Cu(dmap)2 adsorbed on Al/Cu-terminated η2-CuAl(001) (axes b < c < a), dmap: 1-dimethylamino-2-propoxide
functional: r2SCAN+rVV10//rev-vdW-DF2
remark: the same calculation in rev-vdW-DF2 missed its lab check on binding energies
Gibbs free energy change on adsorption (harmonic) at 200 °C and 10 Pa: -3.64 eV
Gibbs free energy change on adsorption (harmonic) at 300 °C and 10 Pa: -3.32 eV
Gibbs free energy change on adsorption (harmonic) at 400 °C and 10 Pa: -3.00 eV

Al(CH3)ClF on Al/Ru-terminated RuAl(110)
functional: r2SCAN+rVV10//rev-vdW-DF2
remark: the same calculation in rev-vdW-DF2 missed its lab check on binding energies; the slab's lower magnetic state isn't used
Gibbs free energy change on adsorption (harmonic) at 200 °C and 10 Pa: -0.86 eV
Gibbs free energy change on adsorption (harmonic) at 300 °C and 10 Pa: -0.59 eV
Gibbs free energy change on adsorption (harmonic) at 400 °C and 10 Pa: -0.33 eV

NiI2 adsorbed on the Al-terminated NiAl(100) surface
functional: optB88-vdW//rev-vdW-DF2
remark: the same calculation in rev-vdW-DF2 missed its lab check on binding energies
Gibbs free energy change on adsorption (harmonic) at 200 °C and 10 Pa: -4.10 eV
Gibbs free energy change on adsorption (harmonic) at 300 °C and 10 Pa: -3.83 eV
Gibbs free energy change on adsorption (harmonic) at 400 °C and 10 Pa: -3.56 eV

adsorbed cyclo[C(CH3)CH2CH2CH2CH] on Al-terminated ZrAl3(110) in the D0₂₃ structure
functional: optB88-vdW//rev-vdW-DF2
remark: the same calculation in rev-vdW-DF2 missed its lab check on binding energies
Gibbs free energy change on adsorption (harmonic) at 200 °C and 10 Pa: 0.37 eV
Gibbs free energy change on adsorption (harmonic) at 300 °C and 10 Pa: 0.65 eV
Gibbs free energy change on adsorption (harmonic) at 400 °C and 10 Pa: 0.92 eV

CH3C(CH2)CH3 on Hf/N-terminated HfN(100)
functional: optB88-vdW//rev-vdW-DF2
remark: the same calculation in rev-vdW-DF2 missed its lab check on binding energies
Gibbs free energy change on adsorption (harmonic) at 200 °C and 10 Pa: 0.10 eV
Gibbs free energy change on adsorption (harmonic) at 300 °C and 10 Pa: 0.36 eV
Gibbs free energy change on adsorption (harmonic) at 400 °C and 10 Pa: 0.62 eV

CH4 adsorbed on the Al-terminated Ni2Al3(10-11) surface
functional: r2SCAN+rVV10//rev-vdW-DF2
remark: the same calculation in rev-vdW-DF2 missed its lab check on binding energies
Gibbs free energy change on adsorption (harmonic) at 200 °C and 10 Pa: 0.64 eV
Gibbs free energy change on adsorption (harmonic) at 300 °C and 10 Pa: 0.78 eV
Gibbs free energy change on adsorption (harmonic) at 400 °C and 10 Pa: 0.93 eV

Al(N(CH3)2)2(iPr-amd) adsorbed on Al/Cu-terminated θ-CuAl2(101), iPr-amd: N,N'-diisopropylacetamidinate
functional: rev-vdW-DF2
remark: this method missed its lab check on binding energies
Gibbs free energy change on adsorption (harmonic) at 200 °C and 10 Pa: -0.13 eV
Gibbs free energy change on adsorption (harmonic) at 300 °C and 10 Pa: 0.24 eV
Gibbs free energy change on adsorption (harmonic) at 400 °C and 10 Pa: 0.61 eV

HI on a tetragonal MoSi2(110) surface terminated by both Mo and Si atoms
functional: optB88-vdW//rev-vdW-DF2
remark: the same calculation in rev-vdW-DF2 missed its lab check on binding energies
Gibbs free energy change on adsorption (harmonic) at 200 °C and 10 Pa: 0.27 eV
Gibbs free energy change on adsorption (harmonic) at 300 °C and 10 Pa: 0.49 eV
Gibbs free energy change on adsorption (harmonic) at 400 °C and 10 Pa: 0.70 eV

cyclo-CH(SiI3)CHCHCHCH adsorption structure on Ti5Si3(0001) with Si/Ti surface termination
functional: r2SCAN+rVV10//rev-vdW-DF2
remark: the same calculation in rev-vdW-DF2 missed its lab check on binding energies; run without spin, with rev-vdW-DF2's change with spin added; the program warned about an electronic state; some starts fell apart, so it may be short-lived
Gibbs free energy change on adsorption (harmonic) at 200 °C and 10 Pa: -1.06 eV
Gibbs free energy change on adsorption (harmonic) at 300 °C and 10 Pa: -0.74 eV
Gibbs free energy change on adsorption (harmonic) at 400 °C and 10 Pa: -0.43 eV

CH3Br adsorbed on the Si-terminated Mo5Si3(110) surface
functional: r2SCAN+rVV10//rev-vdW-DF2
remark: the same calculation in rev-vdW-DF2 missed its lab check on binding energies
Gibbs free energy change on adsorption (harmonic) at 200 °C and 10 Pa: 0.44 eV
Gibbs free energy change on adsorption (harmonic) at 300 °C and 10 Pa: 0.66 eV
Gibbs free energy change on adsorption (harmonic) at 400 °C and 10 Pa: 0.88 eV

chd adsorbed on Ir(100), chd: 1,3-cyclohexadiene
functional: RPBE//rev-vdW-DF2
remark: the same calculation in rev-vdW-DF2 missed its lab check on binding energies
Gibbs free energy change on adsorption (harmonic) at 200 °C and 10 Pa: 0.03 eV
Gibbs free energy change on adsorption (harmonic) at 300 °C and 10 Pa: 0.32 eV
Gibbs free energy change on adsorption (harmonic) at 400 °C and 10 Pa: 0.60 eV

PtF3 adsorbed on Pt(111)
functional: rev-vdW-DF2
remark: this method missed its lab check on binding energies
Gibbs free energy change on adsorption (harmonic) at 200 °C and 10 Pa: -2.05 eV
Gibbs free energy change on adsorption (harmonic) at 300 °C and 10 Pa: -1.76 eV
Gibbs free energy change on adsorption (harmonic) at 400 °C and 10 Pa: -1.48 eV